Calculated properties

compound & space group & theory & volume [Å³ per atom] \\
\hline
Nb$_6$RhAu & #200 & HSE03 & 17.2 \\
MoRh & #65 & r2SCAN+D3(BJ) & 14.5 \\
ordered Cs$_{0.5}$Na$_{0.5}$MgP & #99 & r2SCAN & 27.2 \\
MgSc$_2$Se$_2$Te$_2$ & #1 & PET-OMat-S (machine-learned potential) & 33.9 \\